First-principles data

half-slipped configuration for 1/6[11-2] slip on (111) in a random fcc Cu0.833Ga0.167 alloy, without solute segregation / RPBE on r2SCAN geometries (remark: not checked against measurements) / generalized stacking fault energy: 111 mJ/m²